With DFT-PBE, we obtain for Al1 In1 O6 Sc2 (R3) a unit cell dimension a of 5.268 angstrom, a c of 14.17 angstrom, a mass density of 4.794 g/cm3, an average nearest-neighbor distance of 1.996 angstrom, a distance from aluminum to the closest atom in its first coordination shell of 1.918 angstrom and a longest Al–X distance (X = first-shell neighbor) of 2.004 angstrom.
Calculations on HfWO5 (Pmm2) (-1% biaxial strain in the (001) plane) with DFT-PBEsol yield a strain energy per atom of 4.496 meV atom⁻¹ and a mean in-plane stress σ∥ (positive = tensile) of -4.853 GPa.
Calculations on In1 N2 Sc1 (P4/mmm) with DFT-PBEsol yield a K0 of 194 GPa.
Calculations on Hf1 Si4 V2 Zr1 (Pmm2) (under 2.5 GPa) with DFT-PBEsol yield a V/N of 15 A^3/atom.
With DFT-PBEsol, we obtain for Ge2 Ir1 Ni3 Si2 (Pm) (biaxial ε∥ = +1.5%, (100) plane) a density of states within about 0.2 eV of the Fermi energy of 0.301 states/eV per atom, a strain energy per atom of 3.805 meV atom⁻¹ and a mean in-plane stress σ∥ (positive = tensile) of 3.434 GPa.
Calculations on tungsten mononitride (WN) (I4/mmm) (biaxial ε∥ = +1.2%, (001) plane) with DFT-PBE yield a density of states within about 0.2 eV of the Fermi energy of 0.465 states/eV per atom, a strain energy per atom of 7.524 meV atom⁻¹ and a mean in-plane stress σ∥ (positive = tensile) of 7.963 GPa.
With MACE-MPA-0 (machine-learned potential), we obtain for In1 Pb2 Se5 Y1 (Cmc21) a lowest ω_opt(Γ) (< 0 if imaginary) of 21.06 cm⁻¹.
With PBE+D3(BJ), we obtain for WMoS4 (P-6m2) a unit cell dimension a of 3.151 angstrom, a c of 12.10 angstrom, a mass density of 6.512 g/cm3, an average nearest-neighbor distance of 2.403 angstrom, a distance from molybdenum to the closest atom in its first coordination shell of 2.399 angstrom and a longest Mo–X distance (X = first-shell neighbor) of 2.399 angstrom.
Calculations on BiI (F-43m) with DFT (LDA) (remark: doubtful: it includes the strain energy of another functional's geometry) yield a relative energy E_rel vs. the C2/m (form 1) polymorph of 883.9 meV atom⁻¹.
With DFT-PBE, we obtain for europium(II) telluride (EuTe) (Fm-3m) (-1% strain applied along the [111] axis) (remark: doubtful) a density of states within about 0.2 eV of the Fermi energy of 0.597 states/eV per atom and a spin polarisation near the Fermi level of 83.42 %.
With DFT-PBE, we obtain for Fe4 Lu1 Y1 (F-43m) a density of states within about 0.2 eV of the Fermi energy of 0.976 states/eV per atom, a spin polarisation near the Fermi level of -2.20 % and a max. atomic spin moment ms of 1.877 Bohr magnetons.
With DFT-r2SCAN, we obtain for Cu1 Na1 O1 (I4/mmm) a calculated energy gap of 1.7 eV.
Calculations on Mn3PtNi8 (P4/mmm) with DFT-PBE yield a density of states within about 0.4 eV of the Fermi energy of 1.002 states/eV per atom, a spin polarisation near the Fermi level of 0.15 % and a max. atomic spin moment ms of 3.381 Bohr magnetons.
Calculations on HfSi2O6 (C222) (-1.6% biaxial strain in the (100) plane) with DFT-PBE yield a conduction-band effective mass of 0.56 mₑ.
With DFT-r2SCAN, we obtain for tellurium (Te) (Pm-3m) a density of states within about 0.2 eV of the Fermi energy of 0.546 states/eV per atom and an average Fermi velocity of 16.10 10⁵ m/s.
With SevenNet-l3i5 (machine-learned potential), we obtain for Au1 Mn1 (Pm-3m) (remark: not the ground state) a K0 of 136 GPa.
Calculations on silicon pyrophosphate (SiP2O7) (P63/m) with DFT (LDA) yield a direction-averaged hole mass mh (harmonic mean) of 1.808 mₑ.
Calculations on skutterudite IrP3 (Im-3) with PET-OMat-S (machine-learned potential) yield a K0 of 171 GPa.
With DFT-PBEsol, we obtain for Hf1 Nb2 O8 Zr1 (Pmm2) an E_form of -3.0 eV/atom.
Calculations on Y2AlInN4 (R3m) with DFT-PBEsol yield a conduction-band effective mass of 0.36 mₑ.
Calculations on Co3 Ni3 Pd2 (Pm) (biaxial ε∥ = -2%, (001) plane) with EAM (force field) yield a V/N of 12 A^3/atom.
With optB88-vdW, we obtain for Nb1 W7 (Cmmm) a density of states within about 0.2 eV of the Fermi energy of 0.429 states/eV per atom.
Calculations on B1 In1 N2 (Pmmn) with SevenNet-0 (machine-learned potential) (remark: doubtful: it includes the strain energy of another functional's geometry) yield an E_form of -0.1 eV/atom.
Calculations on Mg14 Sb1 Zn1 (P-6m2) with optB88-vdW yield a V/N of 22 A^3/atom.